{"compound": "t-phase Hf0.75Zr0.25O2 (P42/nmc) with 6.25% Gd (cation-site basis) and 1.56% compensating O vacancies (O-site basis)", "system": "σ = 0, single SQS configuration, Hf23Zr7Gd2O63", "method": "r2SCAN+rVV10", "effective coordination of O atoms": 3.4, "d_mean(O), bond length [Å]": 2.154}
{"compound": "HfO2, tetragonal, S.G. P42/nmc, cation sites 12.5% Al and 6.25% Mo", "system": "σ = 0, single SQS configuration, Hf26Al4Mo2O64", "method": "r2SCAN+rVV10", "remark": "the tetragonal cell is distorted, and is tetragonal only on average", "effective coordination of O atoms": 2.9, "d_mean(O), bond length [Å]": 2.053}